{"formula": "amorphous multicomponent oxide with In, Ga and Zn cations in a mole ratio of 2:1:3", "case": "O atom (neighbours Ga at 1.86 Å (which has 4 O), Zn at 1.99 Å (4 O), Zn at 2.09 Å (4 O), In at 2.18 Å (6 O)), defect-free, melt-quenched sample 7, broadened by 1 eV, energy scale aligned to the experimental peak of ZnO", "xc": "LAK with a full core hole on r2SCAN geometries", "remark": "not checked against measurements; a learned potential made the glass", "peak cross-section of the O K-edge absorption (the only peak) [Mb]": 1.35}
{"formula": "amorphous multicomponent oxide with In, Ga and Zn cations in a mole ratio of 2:1:1", "case": "O atom (neighbours Ga at 1.87 Å (which has 5 O), In at 2.08 Å (4 O), In at 2.21 Å (5 O); 1.61 Å from the defect) at an O vacancy (charge +2; the missing O was bonded to 2 In, 1 Ga and 1 Zn; nearest metals In at 2.1 Å, Ga at 2.4 Å, In at 2.7 Å, Zn at 2.7 Å and In at 3.5 Å), 1 eV line broadening, absolute energy scale set by the measured peak of ZnO", "xc": "r2SCAN with half a core hole", "remark": "not checked against measurements; a learned potential made the glass", "peak cross-section of the O K-edge absorption (1st of 4 peaks) [Mb]": 1.22, "peak cross-section of the O K-edge absorption (2nd of 4 peaks) [Mb]": 0.76, "peak cross-section of the O K-edge absorption (3rd of 4 peaks) [Mb]": 0.55, "peak cross-section of the O K-edge absorption (4th of 4 peaks) [Mb]": 0.53}
{"formula": "In2O3 with an amorphous structure", "case": "O atom (neighbours In at 2.07 Å (which has 4 O), In at 2.11 Å (5 O), In at 2.14 Å (5 O); 2.1 Å from the defect) at an O vacancy (charge +2; the missing O was bonded to 4 In; nearest metals In at 2.2 Å, In at 2.6 Å, In at 2.7 Å, In at 2.8 Å and In at 3.6 Å), 1 eV line broadening, absolute energy scale set by the measured peak of ZnO", "xc": "r2SCAN with half a core hole", "remark": "not checked against measurements; a learned potential made the glass; includes a lasting rearrangement of the glass", "peak cross-section of the O K-edge absorption (1st of 3 peaks) [Mb]": 1.39, "peak cross-section of the O K-edge absorption (2nd of 3 peaks) [Mb]": 0.75, "peak cross-section of the O K-edge absorption (3rd of 3 peaks) [Mb]": 0.73}
{"formula": "amorphous In-Ga-Zn oxide (In:Ga:Zn = 3:2:1)", "case": "O atom (neighbours Ga at 1.90 Å (which has 4 O), Ga at 1.93 Å (4 O), Ga at 2.21 Å (5 O), In at 2.22 Å (6 O)), defect-free, quenched sample 4, 1 eV broadening, energy scale calibrated to ZnO's measured peak", "xc": "r2SCAN with half a core hole", "remark": "not checked against measurements; a learned potential made the glass", "peak cross-section of the O K-edge absorption (1st of 3 peaks) [Mb]": 1.22, "peak cross-section of the O K-edge absorption (2nd of 3 peaks) [Mb]": 0.79, "peak cross-section of the O K-edge absorption (3rd of 3 peaks) [Mb]": 0.64}
{"formula": "amorphous InGaO_x (In/Ga = 3/1)", "case": "O atom (neighbours Ga at 1.82 Å (which has 4 O), Ga at 1.84 Å (5 O), In at 2.14 Å (6 O)), defect-free, melt-quenched sample 7, broadened by 1 eV, energy scale aligned to the experimental peak of ZnO", "xc": "LAK with a full core hole on r2SCAN geometries", "remark": "not checked against measurements; a learned potential made the glass", "peak cross-section of the O K-edge absorption (1st of 2 peaks) [Mb]": 1.29, "peak cross-section of the O K-edge absorption (2nd of 2 peaks) [Mb]": 0.64}
{"formula": "amorphous multicomponent oxide with In, Ga and Zn cations in a mole ratio of 1:3:2", "case": "O atom (neighbours Ga at 1.90 Å (which has 4 O), Zn at 2.10 Å (4 O), In at 2.22 Å (5 O), In at 2.26 Å (6 O); 2.76 Å from the defect) at an O vacancy (charge +2; the missing O was bonded to 2 In, 1 Ga and 1 Zn; nearest metals Zn at 2.2 Å, In at 2.3 Å, In at 2.3 Å, Ga at 2.9 Å and Ga at 3.2 Å), 1 eV line broadening, absolute energy scale set by the measured peak of ZnO", "xc": "r2SCAN with a full core hole", "remark": "not checked against measurements; a learned potential made the glass", "peak cross-section of the O K-edge absorption (1st of 3 peaks) [Mb]": 1.04, "peak cross-section of the O K-edge absorption (2nd of 3 peaks) [Mb]": 0.94, "peak cross-section of the O K-edge absorption (3rd of 3 peaks) [Mb]": 0.49}
{"formula": "amorphous InGaO_x (In/Ga = 1/2)", "case": "O atom (neighbours Ga at 1.83 Å (which has 4 O), Ga at 1.93 Å (4 O), Ga at 1.94 Å (5 O)), defect-free, melt-quenched sample 6, broadened by 1 eV, energy scale aligned to the experimental peak of ZnO", "xc": "r2SCAN with half a core hole", "remark": "not checked against measurements; a learned potential made the glass", "peak cross-section of the O K-edge absorption (1st of 2 peaks) [Mb]": 1.33, "peak cross-section of the O K-edge absorption (2nd of 2 peaks) [Mb]": 1.09}
{"formula": "amorphous In-Ga oxide (In:Ga = 2:1)", "case": "O atom (neighbours Ga at 1.90 Å (which has 4 O), In at 2.10 Å (5 O), In at 2.21 Å (5 O)), defect-free, quenched sample 3, 1 eV broadening, energy scale calibrated to ZnO's measured peak", "xc": "r2SCAN with half a core hole", "remark": "not checked against measurements; a learned potential made the glass", "peak cross-section of the O K-edge absorption (1st of 2 peaks) [Mb]": 0.89, "peak cross-section of the O K-edge absorption (2nd of 2 peaks) [Mb]": 1.02}
{"formula": "amorphous GaZnO_x (Ga/Zn = 2/1)", "case": "O atom (neighbours Ga at 1.87 Å (which has 5 O), Zn at 1.89 Å (4 O), Zn at 1.91 Å (4 O)), defect-free, melt-quenched sample 5, broadened by 1 eV, energy scale aligned to the experimental peak of ZnO", "xc": "r2SCAN with half a core hole", "remark": "not checked against measurements; a learned potential made the glass", "peak cross-section of the O K-edge absorption (1st of 5 peaks) [Mb]": 1.09, "peak cross-section of the O K-edge absorption (2nd of 5 peaks) [Mb]": 1.04, "peak cross-section of the O K-edge absorption (3rd of 5 peaks) [Mb]": 0.68, "peak cross-section of the O K-edge absorption (4th of 5 peaks) [Mb]": 0.54, "peak cross-section of the O K-edge absorption (5th of 5 peaks) [Mb]": 0.46}
{"formula": "amorphous In-Ga-Zn oxide (In:Ga:Zn = 5:1:3)", "case": "O atom (neighbours Zn at 1.92 Å (which has 4 O), Zn at 1.97 Å (4 O), Zn at 2.00 Å (4 O), In at 2.32 Å (6 O)), defect-free, quenched sample 5, 1 eV broadening, energy scale calibrated to ZnO's measured peak", "xc": "r2SCAN with a full core hole", "remark": "not checked against measurements; a learned potential made the glass", "peak cross-section of the O K-edge absorption (1st of 2 peaks) [Mb]": 1.22, "peak cross-section of the O K-edge absorption (2nd of 2 peaks) [Mb]": 0.42}
{"formula": "amorphous InGaO_x (In/Ga = 1/1)", "case": "O atom (neighbours Ga at 1.81 Å (which has 4 O), In at 2.07 Å (6 O), In at 2.17 Å (5 O)), defect-free, melt-quenched sample 5, broadened by 1 eV, energy scale aligned to the experimental peak of ZnO", "xc": "LAK with a full core hole on r2SCAN geometries", "remark": "not checked against measurements; a learned potential made the glass", "peak cross-section of the O K-edge absorption (1st of 4 peaks) [Mb]": 0.82, "peak cross-section of the O K-edge absorption (2nd of 4 peaks) [Mb]": 0.90, "peak cross-section of the O K-edge absorption (3rd of 4 peaks) [Mb]": 0.62, "peak cross-section of the O K-edge absorption (4th of 4 peaks) [Mb]": 0.56}
{"formula": "amorphous In-Ga-Zn oxide (In:Ga:Zn = 2:3:1)", "case": "O atom (neighbours Ga at 1.89 Å (which has 5 O), Zn at 2.12 Å (5 O), In at 2.24 Å (6 O), In at 2.33 Å (6 O)), defect-free, quenched sample 3, 1 eV broadening, energy scale calibrated to ZnO's measured peak", "xc": "LAK with a full core hole on r2SCAN geometries", "remark": "not checked against measurements; a learned potential made the glass", "peak cross-section of the O K-edge absorption (1st of 2 peaks) [Mb]": 1.02, "peak cross-section of the O K-edge absorption (2nd of 2 peaks) [Mb]": 0.98}
{"formula": "amorphous InZnO_x (In/Zn = 1/2)", "case": "O atom (neighbours Zn at 1.93 Å (which has 4 O), Zn at 1.94 Å (4 O), Zn at 1.99 Å (4 O), Zn at 2.00 Å (4 O)), defect-free, melt-quenched sample 6, broadened by 1 eV, energy scale aligned to the experimental peak of ZnO", "xc": "r2SCAN with half a core hole", "remark": "not checked against measurements; a learned potential made the glass", "peak cross-section of the O K-edge absorption (the only peak) [Mb]": 1.25}
{"formula": "amorphous InZnO_x (In/Zn = 2/1)", "case": "O atom (neighbours Zn at 2.06 Å (which has 4 O), In at 2.12 Å (5 O), In at 2.17 Å (6 O), In at 2.37 Å (6 O)), defect-free, melt-quenched sample 6, broadened by 1 eV, energy scale aligned to the experimental peak of ZnO", "xc": "r2SCAN with half a core hole", "remark": "not checked against measurements; a learned potential made the glass", "peak cross-section of the O K-edge absorption (1st of 4 peaks) [Mb]": 0.91, "peak cross-section of the O K-edge absorption (2nd of 4 peaks) [Mb]": 0.97, "peak cross-section of the O K-edge absorption (3rd of 4 peaks) [Mb]": 0.93, "peak cross-section of the O K-edge absorption (4th of 4 peaks) [Mb]": 0.41}
{"formula": "amorphous InGaO_x (In/Ga = 1/5)", "case": "O atom (of a hydroxyl; neighbours Ga at 1.87 Å (which has 5 O), In at 2.19 Å (6 O); H at 1.040 Å; 1.04 Å from the defect) at interstitial H (charge +1; as a hydroxyl; nearest metals Ga at 2.3 Å, Ga at 2.5 Å, In at 2.5 Å, Ga at 2.6 Å and Ga at 3.0 Å), 1 eV line broadening, absolute energy scale set by the measured peak of ZnO", "xc": "r2SCAN with half a core hole", "remark": "not checked against measurements; a learned potential made the glass", "peak cross-section of the O K-edge absorption (1st of 4 peaks) [Mb]": 0.89, "peak cross-section of the O K-edge absorption (2nd of 4 peaks) [Mb]": 0.87, "peak cross-section of the O K-edge absorption (3rd of 4 peaks) [Mb]": 1.32, "peak cross-section of the O K-edge absorption (4th of 4 peaks) [Mb]": 0.71}
{"formula": "amorphous GaZnO_x (Ga/Zn = 5/1)", "case": "O atom (neighbours Ga at 1.82 Å (which has 4 O), Zn at 1.99 Å (5 O), Zn at 2.04 Å (6 O), Ga at 2.29 Å (5 O)), defect-free, melt-quenched sample 3, broadened by 1 eV, energy scale aligned to the experimental peak of ZnO", "xc": "r2SCAN with half a core hole", "remark": "not checked against measurements; a learned potential made the glass", "peak cross-section of the O K-edge absorption (1st of 2 peaks) [Mb]": 1.19, "peak cross-section of the O K-edge absorption (2nd of 2 peaks) [Mb]": 0.83}
{"formula": "amorphous InGaZnO4 with a low mass density of 5.53 g cm⁻³", "case": "O atom (neighbours Ga at 1.77 Å (which has 3 O), In at 2.18 Å (5 O), In at 2.21 Å (5 O); 2.66 Å from the defect) at an O vacancy (charge +2; the missing O was bonded to 1 In, 1 Ga and 2 Zn; nearest metals Ga at 2.4 Å, In at 2.5 Å, Zn at 2.5 Å, Zn at 2.8 Å and Ga at 3.2 Å), 1 eV line broadening, absolute energy scale set by the measured peak of ZnO", "xc": "r2SCAN with a full core hole", "remark": "not checked against measurements; a learned potential made the glass", "peak cross-section of the O K-edge absorption (1st of 4 peaks) [Mb]": 1.12, "peak cross-section of the O K-edge absorption (2nd of 4 peaks) [Mb]": 0.83, "peak cross-section of the O K-edge absorption (3rd of 4 peaks) [Mb]": 0.59, "peak cross-section of the O K-edge absorption (4th of 4 peaks) [Mb]": 0.40}
{"formula": "amorphous multicomponent oxide with In, Ga and Zn cations in a mole ratio of 3:1:2", "case": "O atom (of a hydroxyl; neighbours Zn at 2.11 Å (which has 4 O), In at 2.17 Å (5 O), In at 2.34 Å (6 O); H at 0.980 Å; 0.98 Å from the defect) at interstitial H (charge +1; as a hydroxyl; nearest metals Zn at 2.4 Å, In at 2.5 Å, Zn at 2.7 Å, In at 2.8 Å and Ga at 2.8 Å), 1 eV line broadening, absolute energy scale set by the measured peak of ZnO", "xc": "r2SCAN with a full core hole", "remark": "not checked against measurements; a learned potential made the glass", "peak cross-section of the O K-edge absorption (1st of 2 peaks) [Mb]": 1.51, "peak cross-section of the O K-edge absorption (2nd of 2 peaks) [Mb]": 1.39}
{"formula": "amorphous GaZnO_x (Ga/Zn = 1/1)", "case": "O atom (neighbours Ga at 1.86 Å (which has 4 O), Ga at 1.88 Å (4 O), Ga at 1.99 Å (5 O)), defect-free, melt-quenched sample 6, broadened by 1 eV, energy scale aligned to the experimental peak of ZnO", "xc": "r2SCAN with a full core hole", "remark": "not checked against measurements; a learned potential made the glass", "peak cross-section of the O K-edge absorption (the only peak) [Mb]": 1.24}
{"formula": "amorphous multicomponent oxide with In, Ga and Zn cations in a mole ratio of 3:1:1", "case": "O atom (neighbours Zn at 1.89 Å (which has 3 O), In at 2.20 Å (6 O), In at 2.23 Å (6 O), In at 2.25 Å (6 O)), defect-free, melt-quenched sample 5, broadened by 1 eV, energy scale aligned to the experimental peak of ZnO", "xc": "r2SCAN with a full core hole", "remark": "not checked against measurements; a learned potential made the glass", "peak cross-section of the O K-edge absorption (1st of 2 peaks) [Mb]": 1.53, "peak cross-section of the O K-edge absorption (2nd of 2 peaks) [Mb]": 0.75}
{"formula": "amorphous InZnO_x (In/Zn = 5/1)", "case": "mean spectrum of 8 random O atoms, defect-free, melt-quenched sample 5, broadened by 1 eV, energy scale aligned to the experimental peak of ZnO", "xc": "r2SCAN with a full core hole", "remark": "not checked against measurements; a learned potential made the glass", "peak cross-section of the O K-edge absorption (1st of 2 peaks) [Mb]": 0.95, "peak cross-section of the O K-edge absorption (2nd of 2 peaks) [Mb]": 0.65}
{"formula": "amorphous multicomponent oxide with In, Ga and Zn cations in a mole ratio of 10:1:1", "case": "O atom (neighbours In at 2.05 Å (which has 6 O), In at 2.10 Å (5 O), In at 2.10 Å (5 O); 2.07 Å from the defect) at an O vacancy (charge +2; the missing O was bonded to 3 In; nearest metals In at 1.8 Å, In at 2.4 Å, In at 2.5 Å, In at 3.2 Å and In at 3.3 Å), 1 eV line broadening, absolute energy scale set by the measured peak of ZnO", "xc": "r2SCAN with half a core hole", "remark": "not checked against measurements; a learned potential made the glass", "peak cross-section of the O K-edge absorption (1st of 5 peaks) [Mb]": 1.00, "peak cross-section of the O K-edge absorption (2nd of 5 peaks) [Mb]": 1.01, "peak cross-section of the O K-edge absorption (3rd of 5 peaks) [Mb]": 0.67, "peak cross-section of the O K-edge absorption (4th of 5 peaks) [Mb]": 0.66, "peak cross-section of the O K-edge absorption (5th of 5 peaks) [Mb]": 0.61}
{"formula": "amorphous InZnO_x (In/Zn = 1/5)", "case": "O atom (neighbours Zn at 1.99 Å (which has 4 O), Zn at 2.02 Å (4 O), Zn at 2.02 Å (4 O), In at 2.21 Å (5 O); 2.44 Å from the defect) at an O vacancy (charge +2; the missing O was bonded to 2 In and 2 Zn; nearest metals Zn at 2.0 Å, In at 2.4 Å, Zn at 2.6 Å, In at 2.9 Å and Zn at 3.3 Å), 1 eV line broadening, absolute energy scale set by the measured peak of ZnO", "xc": "r2SCAN with half a core hole", "remark": "not checked against measurements; a learned potential made the glass", "peak cross-section of the O K-edge absorption (1st of 4 peaks) [Mb]": 0.71, "peak cross-section of the O K-edge absorption (2nd of 4 peaks) [Mb]": 0.86, "peak cross-section of the O K-edge absorption (3rd of 4 peaks) [Mb]": 0.94, "peak cross-section of the O K-edge absorption (4th of 4 peaks) [Mb]": 0.52}
{"formula": "Ga2O3 with an amorphous structure", "case": "O atom (neighbours Ga at 1.82 Å (which has 4 O), Ga at 1.90 Å (6 O), Ga at 1.96 Å (6 O)), defect-free, melt-quenched sample 8, broadened by 1 eV, energy scale aligned to the experimental peak of ZnO", "xc": "r2SCAN with a full core hole", "remark": "not checked against measurements; a learned potential made the glass", "peak cross-section of the O K-edge absorption (1st of 2 peaks) [Mb]": 1.03, "peak cross-section of the O K-edge absorption (2nd of 2 peaks) [Mb]": 1.02}
{"formula": "amorphous GaZnO_x (Ga/Zn = 1/5)", "case": "O atom (neighbours Ga at 1.83 Å (which has 4 O), Zn at 1.96 Å (4 O), Zn at 1.99 Å (4 O), Zn at 2.44 Å (5 O)), defect-free, melt-quenched sample 7, broadened by 1 eV, energy scale aligned to the experimental peak of ZnO", "xc": "r2SCAN with half a core hole", "remark": "not checked against measurements; a learned potential made the glass", "peak cross-section of the O K-edge absorption (1st of 4 peaks) [Mb]": 0.98, "peak cross-section of the O K-edge absorption (2nd of 4 peaks) [Mb]": 0.95, "peak cross-section of the O K-edge absorption (3rd of 4 peaks) [Mb]": 1.07, "peak cross-section of the O K-edge absorption (4th of 4 peaks) [Mb]": 0.44}